| Formula | Space group | System | Theory | Remark | ΔE_sub [eV] |
|---|---|---|---|---|---|
| Ga4Se3Te | Pmn21 | Ge substituting for Ga (Ge_Ga) (site 3 of 4), substitution level 1/16 | LDA | doubtful: it includes the strain energy of another functional's geometry | 1.5 |
| rock-salt SnTe | Fm-3m | Ni substituting for Sn, 1 in 16 | r2SCAN+rVV10 | - | 1.4 |